First-principles data

- Se solute atom at the [001] symmetric tilt Σ5 (310) grain boundary in face-centred cubic Cu, substituting for Cu 1.1 Å from the boundary plane, one solute atom per 0.81 nm²: r2SCAN meta-GGA (remark: this method missed its lab check) impurity segregation energy with respect to the substitutional position in bulk Cu (negative = attractive) -0.92 eV